DFT results

LaYTeS (R3m) was studied in r2SCAN+rVV10, where its EFG Vzz (La) equals -1.17 ×10²¹ V/m², its electric field gradient asymmetry η at the lanthanum nucleus equals 0.00, its magnitude of CQ(La) equals 5.83 MHz, its highest-frequency La NQR line equals 1.25 MHz, its EFG Vzz (Y) equals -0.86 ×10²¹ V/m² and its electric field gradient asymmetry η at the yttrium nucleus equals 0.00.
ordered Cs1.5Rb0.5AgP (Pm) was studied in r2SCAN+rVV10, where its EFG Vzz (Rb) equals -2.94 ×10²¹ V/m², its electric field gradient asymmetry η at the rubidium nucleus equals 0.04, its magnitude of CQ(Rb) equals 9.50 MHz, its highest-frequency Rb NQR line equals 4.75 MHz, its EFG Vzz (Ag) equals -23.4 ×10²¹ V/m² and its electric field gradient asymmetry η at the silver nucleus equals 0.06.
Within r²SCAN, ThSiS (I4/mmm) is found to have an EFG Vzz (Th) of 6.24 ×10²¹ V/m², an electric field gradient asymmetry η at the thorium nucleus of 0.00, a magnitude of CQ(Th) of 469 MHz, a highest-frequency Th NQR line of 141 MHz, an EFG Vzz (Si) of -7.47 ×10²¹ V/m² and an electric field gradient asymmetry η at the silicon nucleus of 0.50.
Within r²SCAN, ZrTl (P4/mmm) is found to have an EFG Vzz (Zr) of 5.28 ×10²¹ V/m², an electric field gradient asymmetry η at the zirconium nucleus of 0.00, a magnitude of CQ(Zr) of 22.5 MHz, a highest-frequency Zr NQR line of 6.74 MHz, an EFG Vzz (Tl) of -36.8 ×10²¹ V/m² and an electric field gradient asymmetry η at the thallium nucleus of 0.00.
Bi2NiCoO6 (P21/c) was studied in r2SCAN+U, where its EFG Vzz (Bi) equals -13.9 ×10²¹ V/m², its electric field gradient asymmetry η at the bismuth nucleus equals 0.43, its magnitude of CQ(Bi) equals 141 MHz, its highest-frequency Bi NQR line equals 23.2 MHz, its EFG Vzz (Ni) equals -1.37 ×10²¹ V/m² and its electric field gradient asymmetry η at the nickel nucleus equals 0.48.
La2YPt4Ga3 (P-4m2) was studied in r²SCAN, where its EFG Vzz (La) equals 6.97 ×10²¹ V/m², its electric field gradient asymmetry η at the lanthanum nucleus equals 0.56, its magnitude of CQ(La) equals 34.7 MHz, its highest-frequency La NQR line equals 7.20 MHz, its EFG Vzz (Y) equals 6.96 ×10²¹ V/m² and its electric field gradient asymmetry η at the yttrium nucleus equals 0.00.
Within r2SCAN+rVV10, C14H13BrN2OS (P-1) is found to have an EFG Vzz (O) of -16.4 ×10²¹ V/m², an electric field gradient asymmetry η at the oxygen nucleus of 0.05, a magnitude of CQ(O) of 10.2 MHz, a highest-frequency O NQR line of 3.05 MHz, an EFG Vzz (S) of 20.4 ×10²¹ V/m² and an electric field gradient asymmetry η at the sulfur nucleus of 0.63.
Hf2AlGe4 (P-4m2) was studied in r²SCAN, where its EFG Vzz (Hf) equals -6.20 ×10²¹ V/m², its electric field gradient asymmetry η at the hafnium nucleus equals 0.78, its magnitude of CQ(Hf) equals 505 MHz, its highest-frequency Hf NQR line equals 101 MHz, its EFG Vzz (Al) equals -0.14 ×10²¹ V/m² and its electric field gradient asymmetry η at the aluminum nucleus equals 0.00.
GaC4N2H4I3 (P-1) was studied in r2SCAN+rVV10, where its EFG Vzz (Ga) equals 2.79 ×10²¹ V/m², its electric field gradient asymmetry η at the gallium nucleus equals 0.11, its magnitude of CQ(Ga) equals 11.5 MHz and its highest-frequency Ga NQR line equals 5.77 MHz.
BaAs (Immm) was studied in r2SCAN+rVV10, where its EFG Vzz (Ba) equals -7.25 ×10²¹ V/m², its electric field gradient asymmetry η at the barium nucleus equals 0.45, its magnitude of CQ(Ba) equals 41.4 MHz, its highest-frequency Ba NQR line equals 21.4 MHz, its EFG Vzz (As) equals 28.9 ×10²¹ V/m² and its electric field gradient asymmetry η at the arsenic nucleus equals 0.15.
Within r2SCAN+rVV10, UHBr6 (P-1) is found to have an EFG Vzz (H) of 0.53 ×10²¹ V/m², an electric field gradient asymmetry η at the hydrogen nucleus of 0.12, a magnitude of CQ(H) of 0.037 MHz and a highest-frequency H NQR line of 0.029 MHz.
Rb2NaBAs2 (C2/m) was studied in r2SCAN+rVV10, where its EFG Vzz (Na) equals 0.54 ×10²¹ V/m², its electric field gradient asymmetry η at the sodium nucleus equals 0.65, its magnitude of CQ(Na) equals 1.36 MHz and its highest-frequency Na NQR line equals 0.727 MHz.
Within r²SCAN, Y11Co4Al9 (Cmmm) is found to have an EFG Vzz (Co) of 8.60 ×10²¹ V/m², an electric field gradient asymmetry η at the cobalt nucleus of 0.56, a magnitude of CQ(Co) of 87.3 MHz and a highest-frequency Co NQR line of 18.1 MHz.
yttrium dialuminide (YAl2) (P63/mmc) was studied in r²SCAN, where its EFG Vzz (Y) equals -0.61 ×10²¹ V/m² and its electric field gradient asymmetry η at the yttrium nucleus equals 0.00.
Within r²SCAN, Sc3NiPd2Ga3 (P-62m) is found to have an EFG Vzz (Ga) of 3.29 ×10²¹ V/m², an electric field gradient asymmetry η at the gallium nucleus of 0.74, a magnitude of CQ(Ga) of 13.6 MHz and a highest-frequency Ga NQR line of 7.39 MHz.
Ni4Cu3Ga2 (P-3m1) was studied in r²SCAN, where its EFG Vzz (Ga) equals 2.13 ×10²¹ V/m², its electric field gradient asymmetry η at the gallium nucleus equals 0.00, its magnitude of CQ(Ga) equals 8.79 MHz and its highest-frequency Ga NQR line equals 4.39 MHz.